Simulation summary

LiCrVF6 [P-31c] by DFT-PBE -> ρ_calc 3.70 g/cc, energy relative to the most stable decomposition products 36 meV per atom, cohesive energy (E_coh) 4.70 eV per atom
FeRuO4 [Cmmm] by DFT-r2SCAN -> ρ_calc 5.91 g/cc, energy relative to the most stable decomposition products -30 meV per atom, cohesive energy (E_coh) 5.06 eV per atom, DOS at EF 0.13 per eV per atom
MgAgSb [F-43m] by DFT-PBE -> ρ_calc 5.59 g/cc, energy relative to the most stable decomposition products 37 meV per atom, cohesive energy (E_coh) 2.44 eV per atom
La2Cu2Tl [Cmmm] by DFT-PBE -> ρ_calc 8.07 g/cc, cohesive energy (E_coh) 3.80 eV per atom, DOS at EF 0.95 per eV per atom